the aqueous cleavage of the B-O bond of BF2-OSi(OH)3 (a cluster model of borosilicate glass) by HF2⁻, 3 further explicit waters, etchant at 1 mol/L, associative path | r2SCAN-D4/SMD//B3LYP-D4 (remark: this method missed its lab check) | Gibbs energy of the intermediate relative to the separated reactants (adduct, 25 °C) -78.5 kJ/mol | Gibbs energy of the product complex relative to the separated reactants (25 °C) -86.4 kJ/mol